DFT results

Within transition-state theory on HSE06-D3(BJ)//r2SCAN+rVV10, the reaction O-H* + MoO2Cl2 → O-MoO2Cl* + HCl on amorphous HfO<sub>2</sub> film surface with an areal OH density of 6.7/nm² (at a gas pressure of 10 Pa, in a 1.19 nm² simulation cell) (remark: not checked against measurements; one patch of a glass that a learned potential made; with estimated vibrations) is found to have an Arrhenius activation energy for desorption of the gaseous product at 250 °C of 0.30 eV and a log10(k<sub>des</sub>/s⁻¹) of the gaseous product at 250 °C of 12.8.

Within transition-state theory on r2SCAN+rVV10, the reaction Ru(tmm)(CO)3 → Ru(tmm)(CO)2* + CO (Ru(tmm)(CO)3 = tricarbonyl(trimethylenemethane)ruthenium) at a full inhibitor layer of butanal (bound by butanal → C4H8O*; 0.9 per nm²) on amorphous Si<sub>3</sub>N<sub>4</sub> film surface with NH<sub>2</sub> and NH site densities of 4.3 and 4.3 nm⁻², respectively (at a gas pressure of 10 Pa, in a 1.16 nm² simulation cell) (remark: not checked against measurements; its edge-sharing tetrahedra may be unusually reactive; one patch of a glass that a learned potential made; the slab has a lower form; with estimated vibrations) is found to have an Arrhenius activation energy for desorption of the gaseous product at 250 °C of 0.28 eV, a log10(ν<sub>des</sub> / s⁻¹) of the gaseous product at 250 °C of 14.2 and a log10(k<sub>des</sub>/s⁻¹) of the gaseous product at 250 °C of 11.5.